Simulation summary

According to HSE06 on r2SCAN+rVV10 geometries, Sc/Nb co-substituted Pca2₁ HfO2 (Sc on 3.12% of cation sites, Nb on 3.12% of cation sites) (zero stress, one Hf30ScNbO64 special quasirandom structure (SQS)) (remark: not checked against measurements) has a calculated band gap (counting any defect levels) of 4.63 eV. According to HSE06 on r2SCAN+rVV10 geometries, Ca/Mo co-substituted Pca2₁ ZrO2 (Ca on 3.12% of cation sites, Mo on 3.12% of cation sites) (no applied stress, Zr30CaMoO64 quasirandom supercell (one configuration), homogeneous reversal via polar-spacer layer interchange) has a calculated band gap (at the transition state) of 3.42 eV. At the hybrid DFT (HSE06) level, monoclinic Hf0.5Zr0.5O2 (P21/c) alloyed with La and Ta at 6.25% and 6.25% of the metal sites, respectively (zero stress, one Hf14Zr14La2Ta2O64 special quasirandom structure (SQS)) (remark: not checked against measurements) shows a calculated band gap (counting any defect levels) of 5.19 eV. At the HSE06 on r2SCAN+rVV10 geometries level, wz-GaN with a cation-site B concentration of 4.17% ((0001) layer biaxially strained by +1%, one Ga46B2N48 quasirandom cell, no configurational averaging) (remark: this method missed its lab check) shows a calculated band gap (counting any defect levels) of 3.28 eV. At the DFT-PBEsol level, rutile TiO2 with 2 La for Ti and 2 interstitial H in 8 formula units (lowest arrangement found, stress-free, space group P1) (remark: not checked against measurements; the rutile cell is probably only metastable; the rutile cell is partly reconstructed) shows a calculated band gap of 2.84 eV. At the HSE06 on r2SCAN+rVV10 geometries level, the 8-formula-unit SrHfO3 perovskite supercell with 2 Ca substituted for Sr (one quasirandom arrangement, vanishing stress tensor, sp. gr. P21/m) (remark: not checked against measurements) shows a calculated band gap of 5.91 eV. At the HSE06 on r2SCAN+rVV10 geometries level, rock salt Al0.67Sc0.33N with Ge on 12.5% of the cation sites and compensating vacancies on 4.17% of the cation sites (stress-free, one quasi-random Al24Sc16Ge6N48 cell) (remark: this method missed its lab check) shows a calculated band gap (counting any defect levels) of 2.62 eV. At the DFT (r2SCAN) level, Zr:HfO2 (monoclinic P21/c, 75% cation substitution, adjacent cation planes ⊥ polar-phase a axis filled in sequence) (variable-cell relaxation to zero stress, Zr24Hf8O64 supercell) shows a calculated band gap (counting any defect levels) of 4.16 eV. According to DFT (LDA), antipolar Pbca-Hf0.5Zr0.5O2 with 6.25% of the host cations replaced by gallium and 1.56% of the oxygen sites left vacant to compensate (+2% biaxial strain relative to the polar phase's (111) plane, lowest-energy orientation for this phase, one Hf15Zr15Ga2O63 SQS cell) (remark: not checked against measurements) has a calculated band gap (counting any defect levels) of 3.73 eV. According to HSE06 on r2SCAN+rVV10 geometries, polar orthorhombic (Pca21) ZrO2 with Gd on 6.25% of the cation sites and compensating vacancies on 1.56% of the O sites ((001) film at -2% biaxial strain, one quasi-random Zr30Gd2O63 cell, uniform polarization reversal with oxygen crossing the cation planes, through Pbcm) (remark: 4f levels left out) has a calculated band gap (at the transition state) of 4.74 eV. According to HSE06 on r2SCAN+rVV10 geometries, monoclinic (P21/c) ZrO2 with Y on 3.12% of the cation sites and Ta on 3.12% of the cation sites (stress-free, one quasi-random Zr30YTaO64 cell) (remark: not checked against measurements) has a calculated band gap (counting any defect levels) of 5.14 eV. At the r2SCAN+rVV10 level, monoclinic HfO2 (P21/c) alloyed with In and Nb at 12.5% and 12.5% of the metal sites, respectively (zero stress, one Hf24In4Nb4O64 special quasirandom structure (SQS)) (remark: not checked against measurements) shows a calculated band gap (counting any defect levels) of 3.30 eV.